First-principles data

1. TiN (100), bare, reaction TiI4 → TiI3* + I*, 1.16 nm² cell: RPBE//r2SCAN+rVV10 (remark: not checked against measurements) ΔE_rxn (separated reactants → adsorbed products) -1.26 eV
2. the aqueous cleavage of the Si-Si bond of Si(OH)3-SiH3 (a cluster model of silicon) by HF2⁻, no further explicit waters, etchant at 1 mol/L, associative path: PBE0-D3(BJ)/SMD//B3LYP-D4 (remark: this method missed its lab check; B3LYP-D4 and ωB97M-V disagree, so the saddle may be misplaced; with so few waters the separated reactants lie too high, so the etchant seems too reactive) free energy of activation ΔG_act (25 °C, max. rise from reactants or any prior minimum) 50.7 kJ/mol, log₁₀(k_TST/s⁻¹) per bond (25 °C, [etchant] = 1 M) 3.9
3. gas-phase ion-pair formation e⁻ + Nb(NtBu)H3 → Nb(NtBu)H2⁺ (rearranged) + H⁻ + e⁻: CCSD(T)//ωB97X-D3(BJ) (remark: not checked against measurements; some of this molecule's thresholds have a large triples correction; a ground state's spin is unsure) thermochemical reaction threshold ΔE(0 K) 9.56 eV
4. clean (2×2)-reconstructed GaAs(111)A surface, reaction GaCH3(g) → GaCH3* (adsorption of a growth species), 1.66 nm² cell: RPBE//r2SCAN+rVV10 (remark: not checked against measurements) reaction energy for adsorption (negative if exothermic) 0.28 eV
5. Fe(CO)3⁻ + NH3⁺ ion-pair channel of gas-phase Fe(CO)3(NH3) under electron impact: r2SCAN-D4//ωB97X-D3(BJ) (remark: not checked against measurements; a ground state's spin is unsure) thermochemical reaction threshold ΔE(0 K) 9.35 eV
6. O_i in W(001)/o-Hf0.5Zr0.5O2/W(001), 1.9 Å from the electrode's outer plane at interface 1, 7.5×10¹³ per cm²: HSE06 (remark: one site in one model; not checked against measurements) ΔEf at the gate-electrode Fermi level, O2 molecules as reference -4.67 eV
7. one Ag adatom on unsupported graphene with one missing C atom, under 6% biaxial tension: rev-vdW-DF2 on r2SCAN+rVV10 geometries (remark: the same calculation in r2SCAN+rVV10 missed its lab check) binding energy at the most stable site, relative to the free atom (positive = bound) 3.01 eV, energy of the transition state for crossing the sheet, with the free atom as zero -1.81 eV, energy at the most stable site relative to an adatom on the pristine sheet -2.79 eV, energy relative to an adatom on the pristine sheet at the transition state for passing through -1.59 eV
8. clean Ru(0001), reaction [C2H5O]* + Ru(chd)(CO)3 → [C2H5O]Ru(chd)(CO)2* + CO (Ru(chd)(CO)3 = tricarbonyl(1,3-cyclohexadiene)ruthenium) at a full inhibitor layer of ethanol (bound by EtOH → C2H5O* + ½ H2; 5.7 per nm²), less one molecule per cell,, 1.57 nm² cell: rev-vdW-DF2//r2SCAN+rVV10 (remark: not checked against measurements; from a constrained structure, not a true saddle; the top may be a constrained point on the way into the layer) apparent activation energy relative to the separated reactants 0.57 eV